Computed values

elementary step HCN* → CH* + N* on N-covered Ir(111) with 3.9 preadsorbed N atoms per nm², surface cell area 1.03 nm²; optB88-vdW//rev-vdW-DF2 (remark: the same calculation in rev-vdW-DF2 missed its lab check on clean surfaces' barriers; the barrier may be too high, as the path starts above the reactants' lowest state; the layer rearranges into a higher form than its reference, and a lower one may exist); forward barrier Ea,fwd, referenced to the adsorbed reactant 1.49 eV; transition-state energy relative to the separately adsorbed products 1.62 eV; ΔEa,app (covered − clean), with gas-phase reference states 0.79 eV
reaction RuO(dmpd)* → RuO* + dmpd* on Ru(0001), dmpd: 2,4-dimethylpentadienyl; RPBE//rev-vdW-DF2 (remark: close to its periodic image, so may depend on the cell's size; the barrier may be far too high, as the path may not begin at the reactant's lowest pose; the saddle is mainly another motion than the bond's breaking); forward barrier Ea,fwd, referenced to the adsorbed reactant 0.98 eV
*CH3CNCH2 decomposition to *CH3CN + *CH2 over the Ni/Si-terminated (010) facet of NiSi (lattice constants b < a < c); optB88-vdW//rev-vdW-DF2 (remark: the same calculation in rev-vdW-DF2 missed its lab check); forward barrier Ea,fwd, referenced to the adsorbed reactant 1.06 eV
Al(N(CH3)2)3Cl → Al(N(CH3)2)3 + Cl (all species adsorbed, Ni2Al3(10-11), Al termination); RPBE//rev-vdW-DF2; forward barrier Ea,fwd, referenced to the adsorbed reactant 0.58 eV
the reaction MoO2(acac)2* → MoO2(acac)* + acac* on Mo(110) precovered with 9.1 NH per nm², 1.75 nm² cell, acac: acetylacetonate; rev-vdW-DF2 (remark: this method missed its lab check on clean surfaces' barriers; the layer rearranges into a higher form than its reference, and a lower one may exist; the layer has a lower arrangement that the search missed; the barrier may be too high, as the path starts above the reactants' lowest state; only an estimate, as no saddle converged); forward barrier Ea,fwd, referenced to the adsorbed reactant 2.38 eV
the reaction Ru(acac)3* → Ru(acac)2* + acac* on Al-terminated RuAl(100) precovered with 4.3 C2H5 per nm², 1.61 nm² cell, acac: acetylacetonate; RPBE//rev-vdW-DF2 (remark: a lower path may have been missed; only an estimate, as no saddle converged; the reactant is unbound in this method, so this means little); forward barrier Ea,fwd, referenced to the adsorbed reactant 1.94 eV
MoBr4(ads) → MoBr3(ads) + Br(ads) on hexagonal MoSi2(10-11) (Si termination); RPBE//rev-vdW-DF2 (remark: the surface itself rearranges; it probably has a faster way to split); forward barrier Ea,fwd, referenced to the adsorbed reactant 0.10 eV; ETS relative to the gas-phase reactant -1.21 eV
reaction AlH3(N(CH3)3)* → AlH2(N(CH3)3)* + H* on Al/Ni-terminated NiAl(110) precovered with 1.2 iPr-dad per nm², 1.64 nm² cell, iPr-dad: 1,4-diisopropyl-1,4-diazabutadiene; r²SCAN+rVV10//rev-vdW-DF2 (remark: the same calculation in rev-vdW-DF2 missed its lab check on clean surfaces' barriers); forward barrier Ea,fwd, referenced to the adsorbed reactant 0.06 eV; ETS relative to the gas-phase reactant -2.19 eV
*SiBr3N(CH3)2 → *N(CH3)2 + *SiBr3 on the Si-terminated (110) facet of Mo5Si3; optB88-vdW//rev-vdW-DF2 (remark: the same calculation in rev-vdW-DF2 missed its lab check; only an estimate, as no saddle converged; further bonds break past the saddle; the top lies below the separated reactants or products); forward barrier Ea,fwd, referenced to the adsorbed reactant -0.01 eV; ETS relative to the gas-phase reactant -0.83 eV
reaction Mo((CH3)3CN)2(N(CH3)2)2* → Mo((CH3)3CN)(N(CH3)2)2* + (CH3)3CN* on Si-terminated Mo3Si(110); optB88-vdW//rev-vdW-DF2 (remark: the same calculation in rev-vdW-DF2 missed its lab check; the barrier may be far too high, as the path may not begin at the reactant's lowest pose); forward barrier Ea,fwd, referenced to the adsorbed reactant 1.34 eV
reaction Rh(CH2CHCHCH2)(Cp)* → Rh(cyclo[CCHCHCHCH])(CH2CHCHCH2)* + H* on Rh(111); r²SCAN+rVV10//rev-vdW-DF2 (remark: the same calculation in rev-vdW-DF2 missed its lab check; an adsorbate's ring lies on the surface, and has nearly left its metal; the slab's lower magnetic state isn't used); forward barrier Ea,fwd, referenced to the adsorbed reactant 0.54 eV
surface dissociation step SiH2N(CH3)2* + * → SiHN(CH3)2* + H* on Si/Ti-terminated Ti5Si3(0001); rev-vdW-DF2 (remark: this method missed its lab check; the program warned about an electronic state); forward barrier Ea,fwd, referenced to the adsorbed reactant 0.41 eV
the reaction Cu(Me-amd)* → Cu* + Me-amd* on Al-terminated θ-CuAl2(001), Me-amd: N,N'-dimethylacetamidinate; rev-vdW-DF2 (remark: this method missed its lab check; the saddle has no imaginary mode on a rigid slab); forward barrier Ea,fwd, referenced to the adsorbed reactant 0.27 eV; ETS relative to the gas-phase reactant -4.16 eV
the reaction Hf(HCl)NCl* → HfNCl* + HCl* on Hf/N-terminated HfN(100); RPBE//rev-vdW-DF2 (remark: freeing the products takes more than this barrier; a reactant or product has no intact minimum); forward barrier Ea,fwd, referenced to the adsorbed reactant 0.17 eV
fragmentation of the cyclic adsorbate C(CH2CH3)(SiH)CHCHCHCH into ethyl-Cp and SiH adspecies on the cobalt/silicon-terminated (110) facet of CoSi2; r²SCAN+rVV10//rev-vdW-DF2 (remark: the same calculation in rev-vdW-DF2 missed its lab check); forward barrier Ea,fwd, referenced to the adsorbed reactant 0.53 eV
Al(C2H5)2Cl(ads) → Al(C2H5)2(ads) + Cl(ads) on Al/Cu-terminated η2-CuAl(001) in the b < c < a axis setting; r²SCAN+rVV10//rev-vdW-DF2 (remark: the same calculation in rev-vdW-DF2 missed its lab check); forward barrier Ea,fwd, referenced to the adsorbed reactant 0.77 eV; ETS relative to the gas-phase reactant -1.24 eV